Simulation summary

r²SCAN+rVV10 gives the reaction Y-O + H2O → Y-OH + H-O of one molecule with one Y-O bond in Y$_2$Si$_2$O$_7$ in the amorphous state (at one 2.31 Å bond picked as typical, with the attacked Y bonded to 7 O, and the leaving O to 1 Si and 2 Y at angles of 87° and 127° to the bond, with the molecule beside it, before it reacts) (remark: a learned potential made the glass; other bonds change too) a leaving-group distance d(Y–O_lg) at the attacked Y of 2.28 Å, an interatomic distance from the attacked Y center to the O of the reacting molecule of 3.49 Å, a distance of the transferred hydrogen atom from the molecule's oxygen atom of 1.04 Å and a distance between the leaving-group oxygen and the transferring hydrogen of 2.75 Å.